Computed values

formula & space group & functional & result \\
\hline
La5Ru2Ir & I4/mcm & r2SCAN & La–Ru nearest-neighbor distance 2.86 Å; La–Ir nearest-neighbor distance 3.24 Å \\
C$_{13}$H$_{17}$NO & P2$_{1}$, #4 & r2SCAN+rVV10 shifted to the HSE06 gap & long-wavelength refractive index 1.70; ε$_{∞}$ 2.89; index of refraction at 589 nm 1.73; long-wavelength birefringence 0.140; optical anisotropy Δn (589 nm) 0.152; reciprocal dispersive power 31 \\
Zn$_{2}$RhF$_{8}$ & C2/m, #12 & r2SCAN & bulk/shear modulus ratio 2.95; longitudinal sound velocity v$_{L}$ 4.80 km/s; transverse speed of sound 2.32 km/s; average elastic wave velocity v$_{m}$ 2.61 km/s; θ$_{D}$ 339 K; κ$_{ph}$,min 1.0 W/m-K \\
LaFe$_{2}$Si & R$\bar{3}$m, #166 & r2SCAN & energy width ΔE of the hyperbolic window 0.29 eV; mean ε2 over 800–2500 nm (interband only, no Drude term) 25 \\
C$_{6}$H$_{8}$Mn$_{3}$O$_{10}$P$_{2}$ & P2$_{1}$/c, #14 & r2SCAN+rVV10 & electron occupation of the 3d subshell per manganese atom 5.2; centroid of the occupied Mn 3d PDOS (E$_{VBM}$ = 0) -2.23 eV; electron occupation of the 1s subshell per hydrogen atom 0.6; centroid of the occupied H 1s PDOS (E$_{VBM}$ = 0) -6.16 eV; electron occupation of the 2p subshell per carbon atom 2.6; centroid of the occupied C 2p PDOS (E$_{VBM}$ = 0) -6.40 eV \\
monoclinic Bi$_{2}$Te$_{2}$O$_{5}$(TeO$_{3}$)$_{2}$ & - & r2SCAN + SOC & spin splitting of the valence band 0.00 meV; coefficient α of the SOC-induced valence-band spin splitting 0.00 eV Å; CB spin splitting 0.00 meV; coefficient α of the linear-in-k spin splitting in the conduction band 0.00 eV Å \\
Rb$_{2}$CuBrCl$_{3}$ & Aea2, #41 & r2SCAN+rVV10 & energy above the ground-state hull 2 meV/atom; atomisation energy per atom 3.21 eV per atom; density ρ 3.50 g cm⁻³ \\
VIr$_{2}$Zn$_{2}$ & Cmmm, #65 & r2SCAN & mean atomic volume 14 Å³ per atom \\